First-principles data

Task: estimate the DFT (PBEsol) result for neutral Li in an interstitial position in SrLa2RuO6 [R-3] (supercell size: 30 atoms).
Answer: total magnetic moment per cell 5 μB and maximum local spin moment 1.148 μB

Q: What does DFT-LDA give for P on the O site (site 2 of 3) in huntite CaMg3C4O12 (1 in every 24 substituted)?
A: The total magnetic moment per cell is 1 μB and the maximum local spin moment is 0.355 μB.

Task: estimate the DFT-LDA result for Cu on the Hg site in RbHg2F5 [Immm] (1 in every 10 substituted).
Answer: total magnetic moment per cell 1 μB and maximum local spin moment 0.640 μB

Q: What does vdW-DF2 give for a neutral Al-on-Ti antisite in TiAl2Cl8 [C2/c] (supercell size: 44 atoms)?
A: The total magnetic moment per cell is 7 μB and the maximum local spin moment is 1.787 μB.

Task: estimate the DFT (PBEsol) result for a neutral vacancy on the K sublattice in CsK2YbP2O8 [P-3m1] (supercell size: 28 atoms) (remark: 4f levels left out; 4f moments left out).
Answer: total magnetic moment per cell 3 μB and maximum local spin moment 0.296 μB

Task: estimate the r2SCAN+rVV10 result for Br substituting for N (site 2 of 2) in Mg3N2 [Ia-3] (1 in 16) (remark: doubtful: the moment doesn't fit the electron count, so bands are partly filled on this k-mesh).
Answer: total magnetic moment per cell 0.889 μB and maximum local spin moment 0.028 μB

Q: What does r2SCAN+rVV10 give for Ga on the Ni site in Ni2SiO4 [Fd-3m] (1 in every 16 substituted)?
A: The total magnetic moment per cell is 29 μB and the maximum local spin moment is 1.653 μB.

Q: What does DFT (PBEsol) give for Ta substituting for Te in TeO3 [R-3c] (1 in 8) (remark: doubtful)?
A: The total magnetic moment per cell is 0.387 μB and the maximum local spin moment is 0.020 μB.